DFT results

- P63mc CdS(10-10) on Pmc21 AlInN2(110) [wurtzite (10-10)]: r2SCAN+rVV10 with HSE06 band edges valence offset (film less substrate) 0.47 eV, conduction offset (film less substrate) 0.14 eV
- ZrCoBi(110)/GdAlO3(001) heterojunction: r2SCAN+rVV10 with HSE06 band edges (remark: 4f levels left out) valence offset (film less substrate) 3.53 eV, conduction offset (film less substrate) -2.02 eV
- AgInSe2(101)/AgInS2(101) heterojunction: r2SCAN+rVV10 (remark: not checked against measurements) valence offset (film less substrate) 0.26 eV, conduction offset (film less substrate) -0.19 eV
- AgAlTe2(110)/HfS3(001) heterojunction: r2SCAN+rVV10 with HSE06 band edges valence offset (film less substrate) 1.02 eV, conduction offset (film less substrate) 1.04 eV
- R-3c InF3(0001) on R-3 NiTiO3(0001): r2SCAN+rVV10 with HSE06 band edges valence offset (film less substrate) -3.38 eV, conduction offset (film less substrate) -1.10 eV
- Cmm2 V2MoO8(010) on P21/m HfSe3(001): r2SCAN+rVV10 with HSE06 band edges valence offset (film less substrate) -1.99 eV, conduction offset (film less substrate) -0.87 eV
- R-3m TlSbTe2(0001) on Pmn21 Ag3PS4(010): r2SCAN+rVV10 with HSE06 band edges valence offset (film less substrate) 1.73 eV
- InGaP2(112) [zincblende (110)]/Bi2GeO5(110) heterojunction: r2SCAN+rVV10 with HSE06 band edges valence offset (film less substrate) 2.19 eV